We ran PBE+D3(BJ) on Pt5S4Se6 (P1, triclinic) (remark: doubtful) and found that its density of states within about 0.4 eV of the Fermi level is 0.208 states/eV per atom.